Simulation summary

formula & space group & functional & surface energy [J/m^2] \\
\hline
Ir2B (110) surface & P21/m & r2SCAN meta-GGA & 2.34 \\